Computed values

Crystal  System  Method  Remark  Result
H at an interstitial site in amorphous In-Ga-Zn oxide (In:Ga:Zn = 1:4:1 at. ratio)  174-atom sample no. 3  DD-PBE0 + transition-state theory with r2SCAN prefactors  a learned potential made the glass; the activation energy is too high, to judge by measurements  E$_a$ from an Arrhenius fit of the defect diffusivity over 100–400 °C, charge state +1 1.30 eV; log10 of the Arrhenius prefactor of the diffusivity in cm²/s for charge +1 between 100 and 400 °C -1.8
clean ($\bar{1}$11)-oriented monoclinic HfO$_2$ surface  C atom (bonded to O and 2 C, and to O of the surface) of intact adsorbed hexafluoroacetylacetone (enol), coverage 0.76 per nm²  HSE06 ΔSCF on r2SCAN+rVV10 geometries  not checked against measurements; at best metastable, as a reacted form is lower  chemical shift in C 1s binding energy against C bonded to O and 2 C in gaseous 1,1,1,5,5,5-hexafluoro-2,4-pentanedione (bonds of 1.31, 1.36 and 1.52 Å to heavy atoms) -0.03 eV